Computed values

InGa2BSb4 (P-4m2) by HSE => calculated bandgap 0.29 eV
In₂O₆SnSr (R-3), +0.5% biaxial strain in the (0001) plane by GGA-PBEsol (remark: doubtful) => hole eff. mass (directional harmonic avg.) 2.388 m0